Within r²SCAN+rVV10, ZrMoAl6 (1 1 3) in P4/mmm is found to have a vacuum work function of 4.21 eV.
The (010) surface of Y2OsC2 in Pnma was studied in r2SCAN, where its vacuum work function equals 3.45 eV.
Within r2SCAN, Ca2Rh3Ga5 (0 1 1) in Ibam is found to have a vacuum work function of 3.84 eV.
Hf3Sn (10-10) in P63/mmc was studied in r²SCAN+rVV10, where its vacuum work function equals 4.15 eV.
Within r²SCAN+D4, Bi3TeS2 (0001) in P-3m1 is found to have a vacuum work function of 4.27 eV.
Within r2SCAN, the (103) surface of NdCu2Si2 in I4/mmm is found to have a vacuum work function of 4.01 eV.
Within r2SCAN, the (10-10) surface of Zr2IrAl3 in P63/mmc is found to have a vacuum work function of 3.67 eV.
Within r2SCAN, HfCrSi (1 1 1) in Pnma is found to have a vacuum work function of 3.75 eV.
Y2Ge (1 0 0) in Pnma was studied in r2SCAN, where its vacuum work function equals 2.99 eV.
CaAg6Ga2 (1 1 3) in P4/mmm was studied in r2SCAN, where its vacuum work function equals 4.06 eV.
Laves phase Ti2Ni3Si (11-20) was studied in r2SCAN, where its vacuum work function equals 4.47 eV.
MgPd2Al (1 0 3) in P4/mmm was studied in r2SCAN, where its vacuum work function equals 4.24 eV.
Within r2SCAN, Zr3GaC (1 3 0) in Cmcm is found to have a vacuum work function of 3.75 eV.
Rh2AlSi2 (10-10) in P-3m1 was studied in r2SCAN, where its vacuum work function equals 4.23 eV.
The (110) surface of Sc2RuRh in Fm-3m was studied in r2SCAN, where its vacuum work function equals 4.06 eV.
Within r2SCAN, UNi8 (1 0 1) in I4/mmm (treated as non-magnetic) is found to have a vacuum work function of 4.45 eV.